Computed values

Task: estimate the DFT (r2SCAN) result for Ta$_{5}$W$_{4}$ (I4/mmm).
Answer: bulk elastic modulus 248 GPa

Task: estimate the r2SCAN+U result for CaCr$_{2}$(P$_{2}$O$_{7}$)$_{2}$ (P1).
Answer: bulk elastic modulus 90 GPa

Q: What does DFT (r2SCAN) give for B2 LaZn?
A: The bulk elastic modulus is 50 GPa.

Q: What does DFT (r2SCAN) give for Ca$_{6}$RhAg$_{2}$ (P$\bar{6}$2m)?
A: The bulk elastic modulus is 35 GPa.